Formula  Space group  System  Functional  Energy to exchange two nearby atoms [eV]
In2GeS  I-42d  Ge and In on each other's sites, charge: 0  r2SCAN+rVV10  1.57
ScCuSi  P6̄2m  Cu–Si antisite pair, charge: 0  r2SCAN  1.39
Ta₆S  C2/c  S–Ta antisite pair, charge: 0  r2SCAN  2.42
WAl5  P6322  Al and W on each other's sites, charge: 0  r2SCAN  2.36
MAX-phase chromium aluminum carbide  -  Al–Cr antisite pair, charge: 0  r2SCAN  1.60
SrAl₄  I4/mmm  Al–Sr antisite pair, charge: 0  r2SCAN  3.82
Y₂Mo₂O₇  I4₁/a  Mo–Y antisite pair, charge: 0  r2SCAN+U  2.08
FeAl₆  Cmcm  Al–Fe antisite pair, charge: 0  r2SCAN  1.52